With r2SCAN+rVV10, we obtain for the reaction Si-CH3 + HF → Si-F + CH4 of one molecule with one Si-CH3 bond in non-crystalline SiCN hydrogenated to 39 at.% H (cell formula Si<sub>36</sub>N<sub>22</sub>C<sub>28</sub>H<sub>54</sub>) (for a single bond of 1.86 Å chosen as representative, the attacked Si having 3 N and 1 C nearest neighbours and the leaving C having 3 H and 1 Si at 109°, 112° and 113° to the bond, before the molecule is introduced) (remark: the glass is a bond-switching model) a Bader effective charge of the Si being attacked of 3.03 e and a Bader charge on the leaving C atom of -0.72 e.
With LDA on rescaled PBEsol geometries, we obtain for the (775) surface plane of iridium (space group Fm-3m) (stepped surface with (111) terraces, unreconstructed) (remark: not checked against measurements) a γ<sub>surf</sub> of 3.04 J/m2.
Calculations on the As–F complex (As<sub>Si</sub>–F<sub>i</sub>) in silicon (charge +1, spin 1/2, about Cs symmetry, nucleus: Si with 3 Si at 2.34 to 2.35 Å and 1 As at 2.39 Å, 3.44 Å from the atom with the most spin) with PBEsol on HSE06 geometries (remark: this charge is never the stable one; probably depends on the cell's size) yield a N↑ − N↓ in the atom's Voronoi cell of 0.020 electrons.
Calculations on an O atom (bonded to 1 In, 2 Ga and 1 Zn; 3.08 Å from the defect) at an O vacancy (charge 0; the missing O was bonded to 2 In and 1 Ga; nearest metals Ga at 1.6 Å, In at 1.7 Å, In at 2.5 Å, In at 3.5 Å and In at 3.5 Å) in amorphous InGaZnO<sub>4</sub> generated with a cooling rate of 270 K/ps with LAK on r2SCAN geometries (remark: such values missed their lab check; a learned potential made the glass) yield a C_Q(¹⁷O) of -0.62 MHz.
Calculations on a free-standing 3.07 nm thick (111) film of CoSi2 (space group Fm-3m) (30 atomic layers, both faces Si-terminated and cut 0.77 Å above the next Co layer, 300 K, current along [1-21]) with RPBE on rescaled r2SCAN geometries (remark: not checked against measurements) yield a conductance per unit width in the ballistic limit of 29.6 G₀/nm, a ballistic electrical conductance divided by cross-section area of 0.739 ×10¹⁵ S/m², a ballistic conductance per unit area normalised by its bulk value of 0.926 and a (σ/τ)/(σ/τ)_bulk at equal constant τ of 0.769.
With GGA-PBEsol, we obtain for HfO<sub>2</sub>:In (Pca2₁, 6.25% cation-site substitution, 1.56% of O sites vacant for charge balance) (biaxially strained (0%) (001) film, one Hf<sub>30</sub>In<sub>2</sub>O<sub>63</sub> special quasi-random supercell, monodomain state, direction 1 the long axis and direction 3 the polar axis, with P measured from fluorite) (remark: not checked against measurements) a stiffness coefficient C11 of 373 GPa, a stiffness coefficient C22 of 385 GPa, a stiffness coefficient C33 of 387 GPa, a stiffness coefficient C23 of 132 GPa, a stiffness coefficient C13 of 119 GPa and a stiffness coefficient C12 of 150 GPa.
With scalar-relativistic MP2, we obtain for an isolated neutral Be–Xe atom pair (lowest-energy electronic solution found, head-on encounter, energy as E<sub>CM</sub>) (remark: not checked against measurements) a r<sub>min</sub> at 1000 eV of 0.3822 Å and a r<sub>min</sub> at 3000 eV of 0.2369 Å.
Calculations on the Al adatom on Al-terminated D023 Al3Zr(112) (ideal bulk truncation, energetically most favorable termination) with GGA-PBEsol (remark: the same calculation in r2SCAN missed its lab check on pure metals' adatoms) yield a migration barrier parallel to [-110] of 0.29 eV, an E<sub>f</sub> + E<sub>m</sub>, diffusion ∥ [-110], stoichiometric, 300 °C of 0.81 eV, a migration barrier along [-110] relative to the lowest metastable state on the path of 0.29 eV, an E<sub>m⊥</sub>, migration barrier perpendicular to the [-110] direction of 1.18 eV and an activation energy for diffusion perpendicular to [-110] (formation + migration), stoichiometric crystal at 300 °C of 1.71 eV.
With DD-RSH-CAM, we obtain for substitutional Mo on the Si site (Mo<sub>Si</sub>) in hafnium silicate (space group I4<sub>1</sub>/amd) (remark: less sure for a partly filled d or f shell; the carriers may be the host's own; a charge may not be stable) an E(-4/-3) - E<sub>VBM</sub> of 7.89 eV and an E<sub>CBM</sub> - E(-4/-3) of 0.97 eV.
Calculations on the aqueous cleavage of the Si-Si bond of Si(SiH3)(OH)2-SiH3 (a cluster model of silicon) by acid hydrolysis with H3O⁺ (3 further explicit waters, etchant at 1 mol/L, direct path with no adduct) with ωB97M-V/C-PCM//B3LYP-D4 (remark: this method missed its lab check; probably too high, as the hydronium must stay beside the bond) yield a Gibbs energy change ΔG for forming the prereaction complex from the separated reactants at 25 °C of 30.5 kJ/mol, a Gibbs free energy of the transition state (Si–O formation, Si–Si cleavage and 3 H transfers) relative to the separated reactants at 25 °C of 155.9 kJ/mol and a free energy of the product complex with respect to the isolated reactants at 25 °C of -65.1 kJ/mol.
With r²SCAN, we obtain for Mg_Al at a c-type screw threading dislocation in aluminum nitride (space group P6<sub>3</sub>mc) ([0001] Burgers vector, [0001] line, energetically preferred core among those found, defect–defect distance along the line 10.0 Å) (remark: this method missed its lab check in Si) a defect–dislocation binding energy for q = -1, positive for attraction of 1.90 eV and a defect–dislocation binding energy for q = 0, positive for attraction of 3.23 eV.
With transition-state theory on r2SCAN+rVV10, we obtain for one CO2 molecule in OSG network (SiCOH) of composition Si<sub>27</sub>C<sub>18</sub>O<sub>45</sub>H<sub>54</sub> with 1.5 silicon atoms per CH3 group (at the bottleneck of one simulation cell, centered 1.95 Å from the nearest atom of the unperturbed glass, shortest guest–host contact O···H 2.27 Å) (remark: not checked against measurements; the glass is a bond-switching model; uncertain by an order of magnitude or more; a real film may be far more permeable) a log₁₀ gas permeability in mol·m/(m²·s·Pa), that cell, dilute limit, 25 °C of -13.6, a log₁₀ gas permeability in mol·m/(m²·s·Pa), that cell, dilute limit, 200 °C of -13.9 and a log₁₀ gas permeability in mol·m/(m²·s·Pa), that cell, dilute limit, 400 °C of -14.0.
Calculations on the Sn–O complex (Sn<sub>Si</sub>–O<sub>i</sub>) in α-quartz silica (charge 0, atom: O with 1 O at 1.52 Å, 1 Si at 1.66 Å and 1 Sn at 2.39 Å, bonded to the defect's own O) with PBEsol ΔSCF on r2SCAN geometries (remark: such values missed their lab check) yield a ΔE<sub>B</sub>(O 1s) relative to the perfect crystal of 0.95 eV.
Calculations on Ge (Fd-3m) with P on 1.56% of the Ge sites (6.8×10²⁰ cm⁻³) (periodic array of neutral dopants, at the undoped r2SCAN lattice) with r²SCAN (remark: not checked against measurements; rough, as the carriers share unlike valleys) yield a theoretical band gap change due to dopant-induced lattice strain alone of -0.006 eV.
With PW6B95-D3(BJ)//ωB97X-D3(BJ), we obtain for the gas-phase reaction Si(CH3)3(N(CH3)2) + HOSiH2OSiH2OH → Si(CH3)3(OSiH2OSiH2OH) + HN(CH3)2 (second reactant: a molecular model of a pair of neighbouring silanols; surface modeled: silica) (remark: not checked against measurements) an enthalpy of reaction at 298 K of -76.9 kJ/mol.
With PBEsol on rescaled r2SCAN geometries, we obtain for F trapped at a vacancy of Al in NbAl3 (space group I4/mmm) (the lowest of the inequivalent Al sites) (remark: not checked against measurements) a log10 of the vacancy-to-host-atom ratio at which half of the fluorine is trapped at 100 °C of -21.2, a log10 of the vacancy-to-host-atom ratio at which half of the fluorine is trapped at 400 °C of -12.1 and a log10 of the vacancy-to-host-atom ratio at which half of the fluorine is trapped at 800 °C of -7.9.
Calculations on the gas-phase reaction BiMe2 → BiMe + Me with ωB97M-V//PBE0-D3(BJ) (remark: not checked against measurements) yield a BDE_298 of 168.5 kJ/mol, a free energy change ΔG for the reaction at 298 K, 1 bar of 129 kJ/mol, a free energy change ΔG for the reaction at 500 K, 1 bar of 100 kJ/mol and a free energy change ΔG for the reaction at 700 K, 1 bar of 72 kJ/mol.
With PBE0-D3(BJ)//ωB97X-D3(BJ), we obtain for the gas-phase dissociative ionization e⁻ + Ge(NHMe)(NEtMe) → Ge(NHMe) + NEtMe⁺ (rearranged) + 2 e⁻ (remark: not checked against measurements) a thermochemical reaction threshold ΔE(0 K) of 8.18 eV.
Calculations on the formation of HF* and Zn* from ZnF* and H* on Rh(111) with RPBE//rev-vdW-DF2 (remark: the saddle is only one stage's, and another may be higher; DFT didn't follow the whole path) yield an activation energy E<sub>a</sub> (reference: reactants adsorbed separately) of 1.03 eV.
Calculations on electron-impact ionization of [MgF<sub>2</sub>]2(g) with fragmentation (ion: MgF<sub>2</sub>⁺, neutral: MgF<sub>2</sub>, outgoing electrons: 2) with B2GP-PLYP-D3(BJ)//ωB97X-D3(BJ) (remark: not checked against measurements) yield a thermochemical reaction threshold ΔE(0 K) of 15.47 eV.
With r2SCAN + spin-orbit coupling, we obtain for TaB (space group Cmcm) (remark: not checked against measurements) a spin-summed Fermi surface area of 18.2 Å⁻², a mean Fermi velocity v<sub>F</sub> of 7.15 ×10⁵ m/s and a density of states at the Fermi level of 0.191 states/(eV atom).
Calculations on freestanding monolayer 2H-MoS<sub>2</sub> with CH at the S site with HSE (remark: such values missed their lab check) yield an acceptor ionization energy (-1/0) of 0.58 eV, an E<sub>CBM</sub> - E(-1/0) of 1.64 eV and a position of the 0/-1 defect transition level relative to E<sub>vac</sub> of -5.80 eV.
Calculations on the gas-phase dissociative electron attachment e⁻ + AlEtCl → AlEt + Cl⁻ with PBE0-D3(BJ)//ωB97X-D3(BJ) (remark: not checked against measurements) yield a thermochemical reaction threshold ΔE(0 K) of 0.27 eV.
Calculations on ZrO<sub>2</sub> in the polar orthorhombic Pca2₁ phase with Sr on 6.25% of the cation sublattice, layered by filling adjacent cation planes ⊥ b in turn, and charge-compensating vacancies on 3.12% of O sites (crossing pathway (O through the cation planes, via Pbcm), uniform ferroelectric switching in a Zr<sub>30</sub>Sr<sub>2</sub>O<sub>62</sub> supercell at zero stress) with r2SCAN+rVV10 (remark: not checked against measurements) yield a polarization reversal barrier of 164.0 meV per formula unit, an energy of the switched state relative to the initial state, with the dopant sites unchanged of -0.1 meV per formula unit and a spontaneous polarization P<sub>s</sub> (half the switched charge along c) of 63.5 μC/cm2.
With r2SCAN+rVV10, we obtain for the reaction Si-N + NH3 → Si-NH2 + H-N of one molecule with one Si-N bond in amorphous Si3N4 (at one 1.84 Å bond picked as typical, with the attacked Si bonded to 4 N, and the leaving N to 3 Si at angles of 102° and 118° to the bond) (remark: this method missed its lab check on reaction energies; a learned potential made the glass; other bonds change too) a free energy change of the reaction at 25 °C with every gaseous species at 1 bar of 2.13 eV, a free energy change of the reaction at 400 °C with every gaseous species at 1 bar of 2.85 eV and a free energy change of the reaction at 900 °C with every gaseous species at 1 bar of 3.78 eV.
With LAK on r2SCAN geometries, we obtain for an O atom (bonded to 2 In and 2 Zn; 2.67 Å from the defect) at interstitial H (charge -1; as H on metal; nearest metals Zn at 1.7 Å, In at 2.0 Å, In at 2.8 Å, In at 3.0 Å and Zn at 3.1 Å) in amorphous In-Ga-Zn-O (In:Ga:Zn = 5:1:6) (remark: such values missed their lab check; a learned potential made the glass; usually not the lowest form at this charge; the sign means little, as η is near 1) a C_Q(¹⁷O) of 1.97 MHz.
Calculations on a C atom (bonded to 3 H and Al; one of 4 alike) of gaseous chlorodimethylaluminium dimer ([AlMe2Cl]2) (in the isolated-molecule limit) with HSE06 ΔSCF on r2SCAN+rVV10 geometries (remark: its lab check passed, but lacked some of these elements) yield a C 1s XPS binding energy on the vacuum scale with single-line experimental calibration of 289.56 eV and a C 1s XPS peak shift in binding energy, referenced to C with 4 bonded H neighbours in CH<sub>4</sub> vapour of -1.28 eV.
With RPBE ΔSCF on r2SCAN+rVV10 geometries, we obtain for a C atom (in CH3; bonded to 3 H, and to 3 Mo of the surface) of the adsorbed product of the step Pt(MeCp)Me3 → Pt(MeCp)Me2* + Me* on pristine molybdenum (110) substrate (areal coverage of 0.89 per square nanometer) (remark: not checked against measurements; the product may have lower forms) a core-level C 1s binding-energy shift (relative to C bonded to 3 H and C in gaseous Pt(MeCp)Me3, after adding the adsorbate-free surface's work function) of -2.13 eV.
Calculations on (Si, Sn) co-doped monoclinic HfO<sub>2</sub> (P21/c) with 3.12% Si and 3.12% Sn on the cation sites (stress-free, Hf<sub>30</sub>SiSnO<sub>64</sub> SQS supercell, one configuration) with r2SCAN+rVV10 yield a lattice parameter β of the monoclinic cell of 99.1 degrees and a volume per cation site of 34.21 Å³.
With HSE06 on r2SCAN geometries, we obtain for an O atom (bonded to 4 Zn; 2.94 Å from the defect) at an O vacancy (charge +2; the missing O was bonded to 2 In and 1 Zn; nearest metals In at 2.0 Å, In at 2.1 Å, Zn at 2.8 Å, Zn at 3.3 Å and Zn at 3.5 Å) in amorphous ternary oxide containing indium and zinc in a mole ratio of 1 to 1 (remark: such values missed their lab check; a learned potential made the glass) a C_Q(¹⁷O) of 2.85 MHz.
Calculations on the aqueous cleavage of the Ge-H bond of GeH(GeH3)2-H (a cluster model of germanium) by acid hydrolysis with H3O⁺ (3 further explicit waters, etchant at 1 mol/L, direct path with no adduct) with ωB97M-V/SMD//B3LYP-D4 (remark: this method missed its lab check) yield an electronic energy of the pre-reaction complex with respect to the separated reactants of -27.8 kJ/mol, an electronic energy of the transition state relative to the separated reactants (Ge-O forms, Ge-H breaks and 2 H transfers) of 87.2 kJ/mol and an E<sub>elec</sub>(PC) rel. to isolated reactants of -13.9 kJ/mol.
Calculations on the gas-phase dissociative ionization e⁻ + SbHMe2 → SbHMe⁺ + CH3 + 2 e⁻ with r2SCAN-D4//ωB97X-D3(BJ) (remark: not checked against measurements) yield a thermochemical reaction threshold ΔE(0 K) of 10.41 eV.